At the r2SCAN on HSE06 geometries level, Mg on Al's site next to Sc on Al's site in wurtzite AlN in P63mc (charge 0, spin 1/2, about Cs symmetry, nucleus: Al with 4 N at 1.87 to 1.91 Å, 1.91 Å from the atom with the most spin, mean of 2 alike) (remark: the isotropic part lacks core polarization) shows an isotropic ²⁷Al hyperfine coupling a of -22.1 MHz and an axial ²⁷Al hyperfine coupling b (A∥ = a + 2b) of 0.80 MHz.